{"formula": "reaction Ru(PhEt)(chd)* + O* → Ru(cyclo[CH2CHCHCHCHCH])(PhEt)* + OH* on Ru(0001)", "case": "PhEt: ethylbenzene, chd: 1,3-cyclohexadiene", "xc": "harmonic transition-state theory on r2SCAN+rVV10//rev-vdW-DF2", "remark": "the same calculation in rev-vdW-DF2 missed its lab check on barriers; an adsorbate's ring lies on the surface, and has nearly left its metal", "log10 of the reverse rate coefficient in s⁻¹ per surface site at 300 °C, for unit coverages of the reacting species": -20.6}
{"formula": "splitting of surface-bound SiH3Cl into surface-bound SiH3 and Cl on the Ni/Si-terminated (111) face of NiSi already carrying 2.6 PF3 adsorbates per square nanometer", "case": "surface cell area 1.16 nm²", "xc": "harmonic transition-state theory on r2SCAN+rVV10//rev-vdW-DF2", "remark": "the same calculation in rev-vdW-DF2 missed its lab check on clean surfaces' barriers", "log10 of the reverse rate coefficient in s⁻¹ per surface site at 300 °C, for unit coverages of the reacting species": -6.9}
{"formula": "SiH2Cl2* dissociation into SiH2Cl* and Cl* on Si-terminated CoSi2(111) with 5.4 preadsorbed Co atoms per nm²", "case": "surface cell area 1.12 nm²", "xc": "harmonic transition-state theory on optB88-vdW//rev-vdW-DF2", "remark": "the same calculation in rev-vdW-DF2 missed its lab check on clean surfaces' barriers; the barrier may be far too high, as the path may not begin at the reactant's lowest pose; the program warned about an electronic state", "log10 of the reverse rate coefficient in s⁻¹ per surface site at 300 °C, for unit coverages of the reacting species": -4.5, "log10 of the reaction probability per gas-surface collision at 300 °C": -0.1}
{"formula": "H2* → 2 H* on Rh(211) with 2.2 nm⁻² of preadsorbed MeCp", "case": "surface cell area 1.78 nm²", "xc": "harmonic transition-state theory on rev-vdW-DF2", "remark": "this method missed its lab check on clean surfaces' barriers; no saddle, as the path falls straight to the products", "log10 of the reverse rate coefficient in s⁻¹ per surface site at 300 °C, for unit coverages of the reacting species": 7.8}